First-principles data

compound	symmetry	case	method	remark	result
Au2Cu2Sn	P4/mbm	(100) surface, 6.9 Å film	r²SCAN	doubtful	N(E) within ~0.2 eV of E_F 0.369 states/eV per atom
BaPtZn3	No. 36	-	r²SCAN+SOC	-	N(E) within ~0.2 eV of E_F 0.496 states/eV per atom
Sc2Cu2In (100)	No. 127	3.6 Å film	r²SCAN+D3(BJ)+SOC	-	N(E) within ~0.2 eV of E_F 1.040 states/eV per atom
CaAu2GaAl (100)	No. 129	4.3 Å film	r²SCAN	doubtful	N(E) within ~0.2 eV of E_F 0.441 states/eV per atom
Zr2Ga (10-10)	No. 194	16.7 Å film	LDA	-	N(E) within ~0.2 eV of E_F 1.204 states/eV per atom
Nb4B2SnGe	No. 187	-	r²SCAN	-	N(E) within ~0.2 eV of E_F 0.485 states/eV per atom
TiAlNb2C4 (010)	No. 12	4.6 Å film	PBEsol	-	N(E) within ~0.2 eV of E_F 0.498 states/eV per atom
ScZrRuFe	No. 216	-	PBEsol	-	N(E) within ~0.2 eV of E_F 0.780 states/eV per atom; mean Fermi velocity ⟨v_F⟩ 3.906 10⁵ m/s; G_VRH 73.86 GPa; E_Hill 193.0 GPa; stiffness matrix element C11 304.3 GPa; stiffness matrix element C12 97.79 GPa
Y4AgAl3 (110)	No. 123	7.5 Å film	r²SCAN	-	N(E) within ~0.2 eV of E_F 0.936 states/eV per atom
HfCuGeSi	No. 129	-	r²SCAN	-	N(E) within ~0.2 eV of E_F 0.356 states/eV per atom
BaZn2Sb2	-	slab model of the (100) surface, about 13 Å thick (on the ordered crystal's own axes), with Cu for the outermost Zn	PBEsol	doubtful	N(E) within ~0.2 eV of E_F 0.275 states/eV per atom
inverse Heusler Fe2CoSi	No. 216	-	BEEF-vdW	-	N(E) within ~0.2 eV of E_F 0.383 states/eV per atom; mean Fermi velocity ⟨v_F⟩ 4.255 10⁵ m/s; spin polarization P close to the Fermi level 52.29 %; maximum site-projected spin moment 2.635 μ_B